Cu2Sc2Ge4O13 (No. 11) / r2SCAN shifted to the HSE06 gap / refractive index along the a axis at 589 nm 1.77 / refractive index n along [010] at λ = 589 nm 1.77 / RI (λ = 589 nm, ⊥ ab plane) 1.86
SrNiPdP2 (I-4m2) / r2SCAN / main component V_zz of the EFG tensor at Sr -0.92 ×10²¹ V/m² / strontium electric field gradient (EFG) asymmetry parameter 0.00 / abs(C_Q) for Sr 6.79 MHz / highest nuclear quadrupole resonance frequency of strontium 1.13 MHz / main component V_zz of the EFG tensor at Ni 1.24 ×10²¹ V/m² / nickel electric field gradient (EFG) asymmetry parameter 0.00
TlBr2 (No. 52) / r2SCAN+rVV10 / average Bader volume of Tl 27.5 Å³ / average Bader volume of Br 38.7 Å³
Tl2ZnSnTe4 (I-42m) / r2SCAN + spin-orbit coupling / r2SCAN gap with SOC 0.49 eV